Compound & Case & Theory & Remark & Result \\
\hline
α-cristobalite SiO2(101) with 4.9 single silanols per nm² & band of the O-H stretch of hydrogen-bonded OH bonded to Si (one mode per cell) at the reacting site before the step O-HfCl3* + H2S → O-HfCl2(SH)* + HCl (earlier: HfCl4 binds at O-H and loses Cl as HCl), 1.6 nm² cell & r2SCAN+rVV10 & such values missed their lab check in r2SCAN+rVV10 & ω$_{harm}$ 3634 cm-1; harmonic frequency with H replaced by D 2647 cm-1 \\
Si(110) with adsorbed H covering the rest of the surface & band of the bend of SiH bonded to three Si (4 modes per cell) at the reacting site after the step Ga(CH3)3(g) → Ga(CH3)2* + CH3* (at two bonded surface atoms (bare Si and bare Si)), cell area 1.3 nm² & r2SCAN+rVV10 & the product may have lower forms & intensity-weighted harmonic frequency ΣI_iω_i/ΣI_i 624 cm-1; harmonic frequency with H replaced by D 471 cm-1 \\
(0001) surface of β-Si$_3$N$_4$ bearing 6.0 NH$_2$ and 6.0 NH per square nanometer & band of the antisymmetric Si-C stretch of CH3 bonded to Si (mixed with the rock of CH3 bonded to Si; the lower in wavenumber of 2 such; one mode per cell) at the reacting site after the step N-H* + SiMe2(NMe2)2 → N-SiMe2(NMe2)* + HNMe2, cell area 1.5 nm² & rev-vdW-DF2 & such values missed their lab check in r2SCAN+rVV10; the product may have lower forms & ω$_{harm}$ 660 cm-1 \\